Formula  Space group  Theory  Result
FeCo4Pt3  Immm  r2SCAN  Fermi-level DOS including spin-orbit effects 0.67 per eV per atom; cohesive energy per atom with spin-orbit coupling (SOC) 4.97 eV/atom
RhIr$_3$  I4/mmm, No. 139  r2SCAN  Fermi-level DOS including spin-orbit effects 0.92 per eV per atom; cohesive energy per atom with spin-orbit coupling (SOC) 6.14 eV/atom
RhIrZn4Si2  P-6m2  r2SCAN  Fermi-level DOS including spin-orbit effects 0.17 per eV per atom; cohesive energy per atom with spin-orbit coupling (SOC) 3.79 eV/atom
Sr$_2$Pt$_2$In  C2/c, No. 15  r2SCAN  Fermi-level DOS including spin-orbit effects 0.35 per eV per atom
SrPd5Sb2  Immm  r2SCAN  Fermi-level DOS including spin-orbit effects 0.52 per eV per atom
Ba$_2$La$_3$Sn$_4$  P2$_1$/c, No. 14  r2SCAN  Fermi-level DOS including spin-orbit effects 0.25 per eV per atom
Ta3WSe2S6  Imm2  r²SCAN+rVV10  Fermi-level DOS including spin-orbit effects 0.28 per eV per atom
LaIr$_2$P$_2$  I4/mmm, No. 139  r2SCAN  Fermi-level DOS including spin-orbit effects 0.37 per eV per atom; cohesive energy per atom with spin-orbit coupling (SOC) 5.75 eV/atom
Y$_3$Mg$_3$Pt$_2$Ga  P$\bar{6}$2m, No. 189  r2SCAN  Fermi-level DOS including spin-orbit effects 0.70 per eV per atom
KOsSbO$_6$  Imma, No. 74  r2SCAN  Fermi-level DOS including spin-orbit effects 0.35 per eV per atom
Pd$_6$Cu$_2$Sn  C2/m, No. 12  r2SCAN  Fermi-level DOS including spin-orbit effects 0.40 per eV per atom
HfRhSn  P$\bar{6}$2c, No. 190  r2SCAN  Fermi-level DOS including spin-orbit effects 0.38 per eV per atom
SrPtSn  P21/c  r2SCAN  Fermi-level DOS including spin-orbit effects 0.19 per eV per atom
NiPd2Bi4  C2/m  r2SCAN  Fermi-level DOS including spin-orbit effects 0.50 per eV per atom
InSn$_4$Te$_5$  R$\bar{3}$m, No. 166  r²SCAN+rVV10  Fermi-level DOS including spin-orbit effects 0.30 per eV per atom
ScHfAl2  P4/mmm  r2SCAN  Fermi-level DOS including spin-orbit effects 0.52 per eV per atom; cohesive energy per atom with spin-orbit coupling (SOC) 4.69 eV/atom
YW$_2$Si$_2$  I4/mmm, No. 139  r2SCAN  Fermi-level DOS including spin-orbit effects 0.66 per eV per atom; cohesive energy per atom with spin-orbit coupling (SOC) 6.11 eV/atom
La$_2$PtCu$_3$As$_4$  P$\bar{4}$m2, No. 115  r2SCAN  Fermi-level DOS including spin-orbit effects 0.30 per eV per atom
Y$_5$Ir$_4$Si$_{10}$  P4/mbm, No. 127  r2SCAN  Fermi-level DOS including spin-orbit effects 0.37 per eV per atom; cohesive energy per atom with spin-orbit coupling (SOC) 5.81 eV/atom
ScTa$_6$C$_3$S$_6$  C2/m, No. 12  r2SCAN  Fermi-level DOS including spin-orbit effects 0.24 per eV per atom; cohesive energy per atom with spin-orbit coupling (SOC) 6.80 eV/atom
CaMg$_2$Pt  Pnma, No. 62  r2SCAN  Fermi-level DOS including spin-orbit effects 0.53 per eV per atom; cohesive energy per atom with spin-orbit coupling (SOC) 3.33 eV/atom
CaHgSn  P6$_3$mc, No. 186  r2SCAN  Fermi-level DOS including spin-orbit effects 0.12 per eV per atom
MoRh4Pt2  P1  r2SCAN  Fermi-level DOS including spin-orbit effects 0.85 per eV per atom
MgCoSn  Pnma, No. 62  r2SCAN  Fermi-level DOS including spin-orbit effects 0.29 per eV per atom
Hf$_4$InN  P2/m, No. 10  r2SCAN  Fermi-level DOS including spin-orbit effects 0.42 per eV per atom
HfTi2V  P4/mmm  r2SCAN  Fermi-level DOS including spin-orbit effects 1.07 per eV per atom; cohesive energy per atom with spin-orbit coupling (SOC) 4.97 eV/atom
Ba$_2$CrThTe$_7$  Pnma, No. 62  r²SCAN+rVV10  Fermi-level DOS including spin-orbit effects 0.10 per eV per atom
BaLaAu$_2$Sb$_2$  P6$_3$/mmc, No. 194  r²SCAN+rVV10  Fermi-level DOS including spin-orbit effects 0.36 per eV per atom
YCoSb  Pnma, No. 62  r2SCAN  Fermi-level DOS including spin-orbit effects 0.11 per eV per atom
Sr$_5$Au$_6$  Cmmm, No. 65  r2SCAN  Fermi-level DOS including spin-orbit effects 0.43 per eV per atom
Sc$_6$Ir$_7$Al$_{16}$  Fm$\bar{3}$m, No. 225  r2SCAN  Fermi-level DOS including spin-orbit effects 0.39 per eV per atom; cohesive energy per atom with spin-orbit coupling (SOC) 5.30 eV/atom
Cu$_2$Au$_3$Ga$_2$  C2/m, No. 12  r2SCAN  Fermi-level DOS including spin-orbit effects 0.29 per eV per atom